Computed values

Crystal; Space group; Method; Result
Zn2BeO3; Imm2; AMSET without the carriers' screening of phonons (r²SCAN's bands fitted to HSE06's, with spin-orbit coupling); "share of polar phonons in the pure crystal's scattering of electrons at 600 K 92 %; ratio of the best axis's peak power factor with electrons at 600 K by AMSET to the worst axis's at that doping 1.1; peak power factor with electrons at 600 K by AMSET along the best axis 2.2 μW/(cm K²); conductivity with 10¹⁹ electrons per cm³ at 600 K by AMSET 39 S/cm; mobility with 10¹⁹ electrons per cm³ at 600 K by AMSET 24 cm²/(V s)"
fresnoite (TiBa2Si2O8); -; r²SCAN+U; formation energy -3.35 eV/atom